SrGe2S3 (space group P-3m1) was studied in PBEsol, where its bulk modulus equals 65 GPa.
Within PBEsol, K2NaLiZn2Se4 (space group C222) is found to have a bulk modulus of 26 GPa.
RbNiSbF6 (space group P3) was studied in PBEsol, where its bulk modulus equals 23 GPa.
Sr2Cu2InSi (space group P4mm) was studied in PET-OMat-S (machine-learned potential), where its bulk modulus equals 40 GPa.
Within r2SCAN+rVV10, Ti2Zr3S4Se6 (space group P3m1) is found to have a bulk modulus of 37 GPa.
Within PBEsol, TaAgAl (space group P4/nmm) is found to have a bulk modulus of 135 GPa.
Within MACE-MPA-0 (machine-learned potential), CaNiCuSi2 (space group I-4m2) is found to have a bulk modulus of 96 GPa.
ScYTa2O8 (space group P2) was studied in MACE-MPA-0+D3(BJ) (machine-learned potential), where its bulk modulus equals 133 GPa.
CaIrZn (space group Imma) was studied in PBEsol, where its bulk modulus equals 114 GPa.
Within rigid-ion Morse (force field), BaSr3Sn4O12 (space group P4/mmm) is found to have a bulk modulus of 155 GPa.
Within HISS, Ru2CuAl3 (space group Cmmm) is found to have a bulk modulus of 199 GPa.
La2YTl3Se6 (space group C2/m) was studied in SevenNet-l3i5 (machine-learned potential), where its bulk modulus equals 36 GPa.